First-principles data

compound  system  method  remark  thermochemical threshold E_th(0 K) [eV]
the gas-phase dissociative electron attachment e⁻ + HfCl(OH)2 → HfCl(OH) + OH⁻  -  PBE0-D3(BJ)//ωB97X-D3(BJ)  not checked against measurements; the spin-orbit correction may lower a closed shell slightly too much  4.05
electron-attachment-induced fragmentation of vapor-phase CH₂I into CH₂⁻ and neutral I  -  B2GP-PLYP-D3(BJ)//ωB97X-D3(BJ)  not checked against measurements  2.18
gas-phase dissociative ionization e⁻ + BMe2(OtBu) → BMe(OtBu)⁺ + CH3 + 2 e⁻  -  r2SCAN-D4//ωB97X-D3(BJ)  not checked against measurements  9.27
gas-phase dissociative electron attachment e⁻ + ZnH(SiMe3) → ZnH⁻ + SiMe3  -  ωB97M-V//ωB97X-D3(BJ)  not checked against measurements  2.11
gas-phase dissociative ionization e⁻ + Ru(dmbd)(CO)2 → Ru(CO)2 + dmbd⁺ + 2 e⁻  dmbd: 2,3-dimethylbutadiene  B2GP-PLYP-D3(BJ)//ωB97X-D3(BJ)  not checked against measurements  11.37
gas-phase dissociative ionization e⁻ + GeEtCl2 → GeEtCl + Cl⁺ + 2 e⁻  -  r2SCAN-D4//ωB97X-D3(BJ)  not checked against measurements  15.94
the gas-phase ion-pair formation e⁻ + InMe(NEt2) → InMe⁻ + NEt2⁺ (rearranged) + e⁻  -  ωB97M-V//ωB97X-D3(BJ)  not checked against measurements  6.01
the gas-phase dissociative ionization e⁻ + GeH4 → GeH3 + H⁺ + 2 e⁻  -  B2GP-PLYP-D3(BJ)//ωB97X-D3(BJ)  not checked against measurements  17.10
electron-induced loss of a singly charged bromine cation from gas-phase YBr₂(NH₂) leaving neutral YBr(NH₂) and 2 free electrons  -  ωB97M-V//ωB97X-D3(BJ)  not checked against measurements  16.46
the gas-phase dissociative electron attachment e⁻ + GaCl(OEt) → GaCl⁻ + OEt  -  B2GP-PLYP-D3(BJ)//ωB97X-D3(BJ)  not checked against measurements; a structure keeps a stray imaginary mode  1.38
gas-phase ion-pair formation e⁻ + In(vinyl) → In⁺ + C2H3⁻ + e⁻  -  B2GP-PLYP-D3(BJ)//ωB97X-D3(BJ)  not checked against measurements  7.75
gas-phase dissociative ionization e⁻ + 1,4-C6H4(NH2)2 → C6H7N2⁺ (SMILES [NH]c1ccc(N)cc1) + H + 2 e⁻  parent molecule: 1,4-diaminobenzene  PBE0-D3(BJ)//ωB97X-D3(BJ)  -  10.27
gas-phase dissociative ionization e⁻ + Sn(SiMe3)Cl3 → SnCl3 + SiMe3⁺ + 2 e⁻  -  r2SCAN-D4//ωB97X-D3(BJ)  not checked against measurements  9.18
gas-phase ion-pair formation e⁻ + TiCpH3 → TiH3⁺ (rearranged) + Cp⁻ + e⁻  -  PBE0-D3(BJ)//ωB97X-D3(BJ)  not checked against measurements  9.18
polar dissociation of an isolated Ta(SH)₂ molecule to Ta(SH)⁺ and SH⁻ by electron impact  -  ωB97M-V//ωB97X-D3(BJ)  not checked against measurements; a ground state's spin is unsure  8.99
gas-phase dissociative ionization e⁻ + SiMe3(NHSiMe3) → SiMe2(NHSiMe3)⁺ + CH3 + 2 e⁻  -  ωB97M-V//ωB97X-D3(BJ)  not checked against measurements  9.30
gas-phase dissociative ionization e⁻ + SnH3(OiPr) → SnH3 + OiPr⁺ (rearranged) + 2 e⁻  -  ωB97M-V//ωB97X-D3(BJ)  not checked against measurements  8.86
gas-phase ion-pair formation e⁻ + dioxane → C4H7O2⁺ (SMILES [CH]1COCCO1) + H⁻ + e⁻  parent molecule: 1,4-dioxane  B2GP-PLYP-D3(BJ)//ωB97X-D3(BJ)  not checked against measurements  9.90
gas-phase electron-impact dissociative ionization e + TiF₂Cl₂ → TiF₂Cl⁺ + Cl + 2e  -  B2GP-PLYP-D3(BJ)//ωB97X-D3(BJ)  not checked against measurements  13.19
the gas-phase dissociative electron attachment e⁻ + Zr(MeCp)Me(OMe) → Zr(MeCp)(OMe)⁻ + CH3  -  r2SCAN-D4//ωB97X-D3(BJ)  not checked against measurements; a ground state's spin is unsure  2.43
gas-phase ion-pair formation e⁻ + NMe2Pr → nPr⁺ (rearranged) + NMe2⁻ + e⁻  parent molecule: N,N-dimethylpropylamine  PBE0-D3(BJ)//ωB97X-D3(BJ)  not checked against measurements  9.92
gas-phase dissociative ionization e⁻ + Ti(vinyl)Cl3 → Ti(vinyl)Cl2⁺ + Cl + 2 e⁻  -  r2SCAN-D4//ωB97X-D3(BJ)  not checked against measurements  11.90
the gas-phase dissociative electron attachment e⁻ + Mo(OMe)4 → Mo(OMe)3⁻ + OCH3  -  r2SCAN-D4//ωB97X-D3(BJ)  not checked against measurements; a ground state's spin is unsure  2.79
gas-phase dissociative electron attachment e⁻ + InF3(PMe3) → InF2(PMe3) + F⁻  -  r2SCAN-D4//ωB97X-D3(BJ)  not checked against measurements  1.46